Simulation summary

At the PBE0-D3(BJ)//ωB97X-D3(BJ) level, the gas-phase dissociative ionization e⁻ + AlMe2(GeH3) → AlMe2 + GeH3⁺ + 2 e⁻ (remark: not checked against measurements) shows a minimum energy thermochemically required for the reaction at 0 K of 10.92 eV. According to ωB97M-V//ωB97X-D3(BJ), the gas-phase EI fragmentation pathway SbOBr₂ + e⁻ → SbOBr + Br⁺ + 2e⁻ (remark: not checked against measurements) has a minimum energy thermochemically required for the reaction at 0 K of 12.91 eV. At the r²SCAN-D4//ωB97X-D3(BJ) level, the gas-phase dissociative electron attachment e⁻ + TaCl2 → TaCl + Cl⁻ (remark: not checked against measurements; includes a large, rough spin-orbit shift; a ground state's spin is unsure) shows a minimum energy thermochemically required for the reaction at 0 K of 1.88 eV. According to B2GP-PLYP-D3(BJ)//ωB97X-D3(BJ), CF₂Cl⁺ formation from gas-phase CHF₂Cl (e⁻ + CHF₂Cl → CF₂Cl⁺ + H + 2e⁻) (remark: this method's mean absolute error is over its lab check's limit) has a minimum energy thermochemically required for the reaction at 0 K of 12.72 eV.